Simulation summary

## ScZnAlO$_{4}$ (R3m), +2.4% uniaxial strain parallel to [0001]
r²SCAN results
strain-induced change in total energy: 4.472 meV/atom
σ$_{uniaxial}$ (tensile > 0): 5.733 GPa

## Pb2SeTe (P4/nmm), +2.4% biaxial strain in the (001) plane
GFN1-xTB (tight binding) results
strain-induced change in total energy: 27.51 meV/atom
mean biaxial stress (tension positive): 6.112 GPa

## Ga$_{2}$AlP$_{2}$As (I-4m2), ε$_{biax}$ = -2.25% in the (001) plane, all other strains zero
r2SCAN-L results
strain-induced change in total energy: 15.08 meV/atom
mean biaxial stress (tension positive): -4.530 GPa

## AlSiCN (P3m1), (0001) in-plane biaxial strain of +2.4%
r²SCAN results
strain-induced change in total energy: 19.76 meV/atom
mean biaxial stress (tension positive): 12.15 GPa

## MgAlIn$_{2}$ (I-4m2), (001) in-plane biaxial strain of +3%
MACE-MPA-0 (machine-learned potential) results
strain-induced change in total energy: 5.519 meV/atom
mean biaxial stress (tension positive): 1.251 GPa

## GeSi5 (Imm2), +2% uniaxial strain along [001]
MACE-MPA-0 (machine-learned potential) results
strain-induced change in total energy: 2.194 meV/atom
σ$_{uniaxial}$ (tensile > 0): 1.744 GPa

## ordered AlP$_{0.75}$Sb$_{0.25}$ (Amm2), +2% strain along [100], no Poisson relaxation
r²SCAN results
strain-induced change in total energy: 4.019 meV/atom
σ$_{uniaxial}$ (tensile > 0): 2.823 GPa

## FeB-type hafnium monosilicide, (100) in-plane biaxial strain of +1.5%
MACE-MPA-0 (machine-learned potential) results
strain-induced change in total energy: 6.896 meV/atom
mean biaxial stress (tension positive): 4.189 GPa

## Si4GeSn3 (P2), +2.4% uniaxial strain along [001]
GFN1-xTB (tight binding) results
strain-induced change in total energy: 2.649 meV/atom
σ$_{uniaxial}$ (tensile > 0): 1.475 GPa

## monoclinic Bi4SOSe2Cl4 (Cm, No. 8), uniaxial strain ∥ [001]: +4.5%, transverse dimensions constant
LDA results
strain-induced change in total energy: 6.481 meV/atom
σ$_{uniaxial}$ (tensile > 0): 1.660 GPa

## ordered Mo$_{0.75}$W$_{0.25}$O$_{3}$ (P1), (001) in-plane biaxial strain of +3%
r2SCAN+SOC results
strain-induced change in total energy: 3.661 meV/atom
mean biaxial stress (tension positive): 0.642 GPa

## Cs$_{2}$CoS$_{2}$F (P-3m1), +2.25% uniaxial strain parallel to [0001]
SOGGA11 results
strain-induced change in total energy: 1.760 meV/atom
σ$_{uniaxial}$ (tensile > 0): 1.224 GPa